Fm-3m SnF3(110) on P63/mmc WSe2(0001) by r2SCAN+rVV10 => work of separation 0.209 J m-2, minimum distance across the interface d_min 3.04 angstrom, interface dipole potential step ΔV 0.209 eV
Cmcm SnSe(010) on P42/mnm SnO2(110), fit 3 by r2SCAN+rVV10 => work of separation 0.832 J m-2, minimum distance across the interface d_min 2.23 angstrom, interface dipole potential step ΔV -1.46 eV
RbNdO2(10-14) grown on GaAs(110) by r2SCAN+rVV10 => work of separation 0.574 J m-2, minimum distance across the interface d_min 1.83 angstrom, interface dipole potential step ΔV -2.06 eV
Fm-3m YSe(100) on C2/m Lu2Si2O7(110) by r2SCAN+rVV10 (remark: this method failed a lab check: work of separation) => work of separation 0.807 J m-2
Immm CsS(011) on P63/mmc InGaO3(0001) by r2SCAN+rVV10 => work of separation 0.384 J m-2, minimum distance across the interface d_min 3.01 angstrom, interface dipole potential step ΔV -3.09 eV
Im-3m Nb(100) on Pm-3n Nb3Au(100) by r2SCAN+rVV10 => work of separation 4.29 J m-2, minimum distance across the interface d_min 2.50 angstrom, contact potential difference -0.230 eV
MnPt(101) grown on La2Pd2O5(110) by r2SCAN+rVV10 (remark: this method failed a lab check: work of separation) => work of separation 1.81 J m-2
Fm-3m Mg2Sn(110) on I4/mmm K2MgH4(001), fit 2 by r2SCAN+rVV10 => work of separation 0.400 J m-2, minimum distance across the interface d_min 1.96 angstrom, interface dipole potential step ΔV 1.98 eV
PrSF(001) grown on OsP2(101) by r2SCAN+rVV10 => work of separation 1.43 J m-2, minimum distance across the interface d_min 2.53 angstrom, interface dipole potential step ΔV -0.446 eV
FeSn(10-10) grown on MgGeP2(101) by r2SCAN+rVV10 (remark: this method failed a lab check: work of separation) => work of separation 0.996 J m-2
Na(110) grown on fcc Co(111) by r2SCAN+rVV10 => work of separation 1.57 J m-2, minimum distance across the interface d_min 2.81 angstrom, contact potential difference -2.15 eV
RuSb2(010) grown on Ca3WO6(001), coincidence cell 4 by r2SCAN+rVV10 => work of separation 0.773 J m-2, minimum distance across the interface d_min 2.03 angstrom, interface dipole potential step ΔV 2.69 eV
PrMg(100) grown on WC(10-10), coincidence cell 2 by r2SCAN+rVV10 => work of separation 3.35 J m-2, minimum distance across the interface d_min 2.35 angstrom, contact potential difference -2.90 eV
Rb2TeCl6(110) grown on hexagonal CdS(11-20) by r2SCAN+rVV10 => work of separation 0.156 J m-2, minimum distance across the interface d_min 2.60 angstrom, interface dipole potential step ΔV -0.967 eV
Au(100) grown on GaGeTe(0001) by r2SCAN+rVV10 (remark: this method failed a lab check: work of separation) => work of separation 0.688 J m-2
TaRuSb(110) grown on HfSe3(001) by r2SCAN+rVV10 => work of separation 1.29 J m-2, minimum distance across the interface d_min 2.55 angstrom, interface dipole potential step ΔV -0.346 eV